Computed values

Ga2In2As3Sb (#156) | rev-vdW-DF2 | E_form: -0.14 eV per atom